Simulation summary

ωB97M-V//ωB97X-D3(BJ) gives the gas-phase dissociative ionization e⁻ + Zn(CH2tBu)Cl → Zn(CH2tBu)⁺ + Cl + 2 e⁻ (remark: not checked against measurements) a thermochemical threshold at 0 K of 11.43 eV.

LAK on r2SCAN geometries gives an O atom (bonded to 3 In and 1 Ga; to 2 In and 1 Ga without the defect; 2.94 Å from the defect) at an O vacancy holding one H (charge +1; as H on metal; the missing O was bonded to 1 In and 2 Ga; nearest metals Ga at 1.8 Å, In at 1.9 Å, Ga at 2.2 Å, Ga at 3.6 Å and Ga at 3.7 Å) in a-InGaZnO (In:Ga:Zn = 1:2:1) (remark: such values missed their lab check; a learned potential made the glass; includes a lasting rearrangement of the glass) an oxygen-17 quadrupolar coupling C_Q of 3.55 MHz.

ωB97M-V/C-PCM//B3LYP-D4 with no outer waters predicts that the aqueous-phase ligand substitution [Ni(H₂O)₆]²⁺ + C₆H₈N₃O₂⁻ → [Ni(C₆H₈N₃O₂)(H₂O)₃]⁺ + 3 H₂O (ligand, in any protonation state: L-histidinate) (remark: the same calculation in ωB97M-V/SMD missed its lab check) has a log10 K_assoc at T = 25 °C of 27.0.

RPBE//rev-vdW-DF2 predicts that NH₂NH* dissociation to NH₂* + NH* on β-Mo₂N(001) (Mo/N termination) (remark: not checked against measurements) has a ΔE_rxn (species adsorbed separately) of -1.77 eV.

HSE06 on r2SCAN geometries gives a Ga atom (bonded to 5 O at 1.84 to 2.18 Å) in amorphous In-Ga oxide (In:Ga = 1:1) (defect-free, quenched sample 1) (remark: such values missed their lab check; a learned potential made the glass) a ⁷¹Ga NMR quadrupolar coupling parameter C_Q of -15.9 MHz.

HSE06 (partly with r2SCAN force constants) + T-matrix and Boltzmann transport gives the La_Ga defect in ZnInGaO₄ [R3m] (ordered structure, neutral charge state, defect concentration 1×10²⁰ cm⁻³) (remark: the same calculation in r2SCAN missed its lab check; the real, disordered material conducts heat much less well) a mean inverse phonon lifetime at 0.5 THz from the defect mass difference alone of 0.0053 ns⁻¹, a mean inverse phonon lifetime at 1 THz from the defect mass difference alone of 0.089 ns⁻¹, a mean inverse phonon lifetime at 1.5 THz from the defect mass difference alone of 0.53 ns⁻¹, a mean inverse phonon lifetime at 2 THz from the defect mass difference alone of 1.9 ns⁻¹, a mean inverse phonon lifetime at 3 THz from the defect mass difference alone of 3.8 ns⁻¹ and a mean inverse phonon lifetime at 4 THz from the defect mass difference alone of 36 ns⁻¹.

GGA-PBEsol predicts that gadolinium-doped wurtzite GaN (33.3% of cation sites) ((0001) growth plane, -2% biaxial strain, one quasi-random Ga₃₂Gd₁₆N₄₈ simulation cell, free of domain walls) (remark: the same calculation in r2SCAN+rVV10 missed its lab check) has a piezoelectric strain coefficient d33,f of a clamped thin film, normal to the film plane of 4.24 pm/V.

r²SCAN predicts that the Os_C defect in diamond (C) (global-minimum configuration found for each charge state) has a lowest principal value of the elastic dipole tensor for q = +1, EF = E_VBM (positive = expansive) of 37.7 eV, a second-largest principal value of the elastic dipole tensor Pij at q = +1 with the Fermi level at the valence band edge (positive sign for expansion) of 37.7 eV and a maximum eigenvalue of the elastic dipole tensor Pij for q = +1 and EF = E_VBM (positive = expansive) of 44.3 eV.

r²SCAN gives polar orthorhombic (Pca21) Hf₀.₅Zr₀.₅O₂ with Ga on 12.5% of the cation sites and Ta on 12.5% of the cation sites (zero stress, single Hf₁₂Zr₁₂Ga₄Ta₄O₆₄ SQS cell, homogeneous polarization switching with polar and spacer layers interchanged) (remark: not checked against measurements) an energy offset of the reversed-polarization state from the starting state, without dopant migration of 9.8 meV per formula unit and a half of the polarisation reversal 2P_s along the c-axis of 29.2 μC/cm2.

rev-vdW-DF2//r2SCAN+rVV10 gives the reaction Cl* + H* → HCl(g) (recombinative desorption; both atoms leave one Si atom) with both atoms from the first of two neighbouring top atoms that aren't dimerised (SiH-Cl and GeH-H) on otherwise hydrogen-terminated Si(001) 2x1 surface (periodic surface cell, 2.36 nm²) (remark: not checked against measurements) an overall reaction energy, products separated of 2.10 eV, a reaction energy to the adsorbed products, before desorption of 1.85 eV and an energy of desorption of the gaseous product of 0.25 eV.

RPBE ΔSCF on r2SCAN+rVV10 geometries gives a surface Ru atom (bonded to 2 H and 9 Ru, and to N of the adsorbate; level with the adsorbate-free surface's top heavy atom; one of 2 alike) beside intact adsorbed NO on (0001) surface of ruthenium with every fcc hollow occupied by one hydrogen atom (at a coverage of 0.99/nm²) (remark: a bond of the surface opens) a Ru 3d5/2 core-electron binding energy (CEBE) from EF on a scale anchored to one measured line of 279.83 eV and a Ru 3d5/2 binding energy shift relative to the substrate peak of -0.16 eV.

HSE06-D3(BJ) on r2SCAN+rVV10 geometries gives a bilayer of α-In2Se3 (fourfold side down) on α-In2Se3 (fourfold side up) in AcBbA AbBcA stacking (at 8 GPa vertical pressure, sites listed from the bottom up, capitals for anions) (remark: not checked against measurements; a layer's own planes slip at some shifts, so it may keep its form only by symmetry; the stacking is a saddle in r2SCAN+rVV10 once the layers' own planes may shear; sensitive to the layer spacing, which this method didn't relax) an energy (enthalpy) relative to AcBbA BcCaB stacking of 695.00 meV per unit cell.

r2SCAN-D4//ωB97X-D3(BJ) gives the gas-phase dissociative electron attachment e⁻ + Hf(MeCp)Me → HfMe⁻ + MeCp (remark: not checked against measurements) a thermochemical threshold at 0 K of 3.99 eV.

binary-encounter-Bethe (BEB) theory on Hartree-Fock orbitals with an ωB97M-V threshold predicts that gaseous SnCl2(C2H4) (name: dichloro(ethylene)tin) (remark: not checked against measurements) has a Maxwellian EII rate coefficient at kT_e = 2 eV of 4.3e-16 m³/s, a Maxwellian EII rate coefficient at kT_e = 3 eV of 3.5e-15 m³/s, a Maxwellian EII rate coefficient at kT_e = 5 eV of 2.3e-14 m³/s and a Maxwellian EII rate coefficient at kT_e = 10 eV of 1.1e-13 m³/s.

HSE predicts that wurtzite ZnO with Na on 4.17% of the cation sites and Sc on 4.17% of the cation sites (stress-free, one quasi-random Zn44Na2Sc2O48 cell, single domain) (remark: the same calculation in r2SCAN+rVV10 missed its lab check) has a piezoelectric coefficient d33 of 12.3 pm/V, a piezoelectric coefficient d31 of -5.6 pm/V, a piezoelectric coefficient d15 of -9.9 pm/V and a thin-film piezoelectric coefficient d33,f along c, substrate-clamped of 6.42 pm/V.

transition-state theory on ωB97M-V//PBE0-D3(BJ) predicts that the gas-phase reaction Zn(NMe2)2 + NH3 → Zn(NH2)(NMe2) + HNMe2 (remark: not checked against measurements; the barrier from the reactants' complex may be much higher) has a log10(k_obs/s⁻¹) under pseudo-first-order conditions, 100 Pa co-reactant, 200 °C of 1.8, a log10(k_obs/s⁻¹) under pseudo-first-order conditions, 100 Pa co-reactant, 300 °C of 2.0 and a log10(k_obs/s⁻¹) under pseudo-first-order conditions, 100 Pa co-reactant, 400 °C of 2.1.

r2SCAN+rVV10 predicts that the reaction Si-H + NH3 → Si-NH2 + H2 of one molecule with one Si-H bond in hydrogenated amorphous silicon carbide (SiC:H) with 42% H (modelled as Si40C44H60) (at one 1.48 Å bond picked as typical, with the attacked Si bonded to 1 H, 1 C and 2 Si, and the leaving H to 1 Si, before the molecule comes) (remark: the glass is a bond-switching model) has a QTAIM charge of the attacked Si center of 1.09 e and a Bader charge of the leaving hydrogen of -0.66 e.

ωB97X-D3(BJ) predicts that the gas-phase reaction Si(CH3)2(N(CH3)2)2 + SiH3OH → Si(CH3)2(OSiH3)(N(CH3)2) + HN(CH3)2 (second reactant: a molecular model of a lone silanol, in its smallest model; surface modeled: silica) has a newly formed Si–O bond distance in product 1 of 1.66 Å, a Mayer bond order (MBO) of the newly formed Si–O bond in the first product of 1.07, a first-product Hirshfeld net charge on the reaction-site Si of 0.46 e, a length of the newly formed H–N bond in the second product of 1.01 Å and a MBO(H–N) for the new bond in the second product of 0.98.

HSE predicts that the Cl_As defect in GaAs (charge +1, spin 1/2, about C3v symmetry, nucleus: Ga with 4 As at 2.45 Å, 4.0 Å from the atom with the most spin, mean of 3 alike) (remark: this charge is never the stable one) has a N↑ − N↓ in the atom's Voronoi cell of 0.029 electrons, an atomic s spin population ρs (PAW sphere) of 0.010 electrons, a Np↑ − Np↓ in the atom's PAW sphere of 0.010 electrons and a d-orbital spin population in the atom's PAW sphere of 0.004 electrons.

r2SCAN+rVV10 gives a capacitor stack at 0 V (film: wurtzite AlN (0001), both electrodes: Ru (0001)) (12 cation planes thick, hcp Ru strained to fit the film, abrupt single-domain model) (remark: not checked against measurements; sensitive to the k-mesh) a mid-film electric displacement of 135.6 μC/cm2.

r2SCAN-D4//ωB97X-D3(BJ) gives the gas-phase ion-pair formation e⁻ + GeMe3(CF3) → GeMe3⁺ + CF3⁻ + e⁻ (remark: not checked against measurements) a thermochemical threshold at 0 K of 8.15 eV.

r²SCAN predicts that an isolated 2.97 nm thick (111) slab of Nb [Im3̄m] (31 monolayers, 300 K, transport along [101̄]) (remark: not checked against measurements; a slightly lower magnetic state may exist) has a Sharvin conductance per width GSh/W at a Fermi-level offset of -0.2 eV of 34.3 G₀/nm, a Sharvin conductance per width GSh/W at a Fermi-level offset of -0.1 eV of 31.0 G₀/nm, a Sharvin conductance per width GSh/W at a Fermi-level offset of +0.1 eV of 27.1 G₀/nm and a Sharvin conductance per width GSh/W at a Fermi-level offset of +0.2 eV of 24.2 G₀/nm.

r2SCAN+rVV10//rev-vdW-DF2 gives the reaction Ti(N(CH3)2)4* + H* → Ti(N(CH3)2)3* + HN(CH3)2* on Si-terminated TiSi(210) (axes b < c < a) (remark: this method puts whole depositions too far uphill) a ΔE_rxn (species adsorbed separately) of -1.31 eV.

CCSD(T)//ωB97X-D3(BJ) predicts that gaseous GaH2(OiPr) (name: dihydrido(isopropoxo)gallium) (remark: not checked against measurements) has a vertical ionization energy of 10.03 eV, an IP_ad of 9.29 eV, an adiabatic electron affinity (AEA) of 0.25 eV and a vertical photodetachment energy of the anion of 1.12 eV.

PBE0-D3(BJ)//ωB97X-D3(BJ) gives the gas-phase dissociative ionization e⁻ + SbH2(OEt) → SbH2⁺ + OEt + 2 e⁻ (remark: not checked against measurements; a structure keeps a stray imaginary mode) a thermochemical threshold at 0 K of 11.27 eV.

PBEsol on r2SCAN+rVV10 geometries gives rocksalt MgO with 1 Mg replaced by Be in a supercell of 16 formula units ((111) film at -2% biaxial strain, space group Cm, pseudocubic axes a ≤ b ≤ c) (remark: not checked against measurements) a mean Born effective charge Z*aa of Mg of 1.95 e, an avg. Mg Born effective charge (BEC, bb component) of 1.95 e, an average c-axis Born charge of magnesium of 1.95 e, a mean Born effective charge Z*aa of Be of 2.06 e, an avg. Be Born effective charge (BEC, bb component) of 2.06 e and an average c-axis Born charge of beryllium of 2.05 e.

HSE gives the Si_N–V_N pair in β-Si₃N₄ [P6₃/m] (first N site 3-coordinate by Si, mean 1.73 Å, second N site 3-coordinate by Si, mean 1.74 Å, spin-only moments 1 μB (charge +1) and 0 μB (charge 0), charge 0 in a higher-lying local minimum) (remark: such barriers missed their lab check, and real ones can be far lower) a Marcus barrier for electron capture in charge state +1 of 2.22 eV and a nonradiative hole capture barrier in the Marcus approximation, charge state 0 before capture of 0.31 eV.

transition-state theory on optB88-vdW//r2SCAN+rVV10 gives MoO2Cl2 adsorbed on a full inhibitor layer of pyrrole (bound by pyrrole → C4H4N* + ½ H2; 4.6 per nm²), less one molecule per cell, on clean (110) facet of Mo (simulation cell cross-section 1.54 nm²) (remark: not checked against measurements; the inhibitors move aside, over an unknown barrier; with estimated vibrations) an Arrhenius Ea for molecular desorption at 400 °C of 3.89 eV, a log10[k_des,mol (s⁻¹)] at 250 °C of -19.3, a log10[k_des,mol (s⁻¹)] at 400 °C of -10.9 and a log10[k_des,mol (s⁻¹)] at 550 °C of -5.7.

r2SCAN-D4//ωB97X-D3(BJ) gives the gas-phase dissociation MoCl3(PMe3)2 → MoCl2(PMe3)2 + Cl (remark: not checked against measurements; a ground state's spin is unsure) a bond strength (BDE, 0 K) of 3.77 eV.

r2SCAN + Landauer transport gives H-decorated Σ11 (113)[11̄0] STGB of FCC Cu (interstitial, 3.14 solute atoms/nm²) (remark: this method missed its lab check on pure metals' clean boundaries) a solute contribution to the specific grain boundary resistance of 0.0629 fΩ m², a specific resistance of 0.128 fΩ m², a ⟨R⟩, average electron reflection probability of 12.7 % and a conductance per area from the Landauer formula of 0.9906 ×10¹⁵ S/m².

r²SCAN predicts that a Zn atom (bonded to 4 O; 3.74 Å from the defect) at interstitial H (charge -1; as H on metal; nearest metals Zn at 1.6 Å, In at 1.9 Å, In at 3.0 Å, Zn at 3.3 Å and Zn at 3.3 Å) in a-InGaZnO (In:Ga:Zn = 2:2:1) (remark: such values missed their lab check; a learned potential made the glass; usually not the lowest form at this charge; includes a lasting rearrangement of the glass; the sign means little, as η is near 1) has a ⁶⁷Zn quadrupole coupling C_Q (eQV_zz/h) of -19.9 MHz and an asymmetry ηQ of the quadrupole coupling tensor of 0.92.

r2SCAN+rVV10 on rescaled rev-vdW-DF2 geometries predicts that Zn-doped ferromagnetic Ni(111) (one Ni site substituted, 2.0 Å below the surface) (remark: the same calculation in rev-vdW-DF2 missed its lab check on pure metals) has an E_f(Zn_Ni) vs. solid Zn and FM bulk Ni of -0.46 eV and an E_segr from a like site at 4.0 Å depth to this site (negative if exothermic) of -0.11 eV.